Computed values

Crystal, Space group, Functional, Remark, Result
Cs2AgTaTe4, C2, DFT (r2SCAN), -, optical dielectric constant calculated with r2SCAN 5.24
NiMn5N5, "P4/mmm, No. 123", DFT (r2SCAN), -, mean atomic volume 9.5 Å³ per atom
Ba4Zr3O10, I4/mmm, DFT (r2SCAN), -, magnetic moment per atom 0.00 μB per atom
Zn16Zr15TiN32, Pm, DFT (r2SCAN), without LO-TO splitting, highest phonon wavenumber at q = 0 (without LO–TO splitting) 750 cm⁻¹